Simulation summary

amorphous-phase Ni72Al18O10 (melt-quench amorphous model, starting magnetic order ferromagnetic) was studied in DFT (PBEsol) (remark: its elements have begun to separate, so it may depend on the cell's size; a learned potential made the glass), where its typical O–O nearest-neighbor distance equals 2.58 Å, its typical O-to-nearest-Al distance equals 1.81 Å, its typical O-to-nearest-Ni distance equals 2.01 Å, its typical Al–Al nearest-neighbor distance equals 2.97 Å, its typical Al-to-nearest-Ni distance equals 2.37 Å and its typical Ni–Ni nearest-neighbor distance equals 2.33 Å.